First-principles data

[PET-OMat-S+D3(BJ) (machine-learned potential)] In4BAs2Sb3 in Cm: formation energy per atom = 0.07 eV/atom
[MACE-MPA-0 (machine-learned potential)] L10 PtPd in P4/mmm, -1% biaxial strain in the (001) plane: strain energy per atom = 2.038 meV per atom, mean in-plane stress σ∥ (positive = tensile) = -2.182 GPa
[PBEsol] Co2PF in R-3m: density of electronic states g(E) within roughly 0.2 eV on either side of the Fermi level = 0.714 states/eV per atom, avg. Fermi velocity vF = 2.623 10⁵ m/s
[WC] Sn4GeC3 in P-43m (remark: doubtful: it includes the strain energy of another functional's geometry): formation energy per atom = 0.82 eV/atom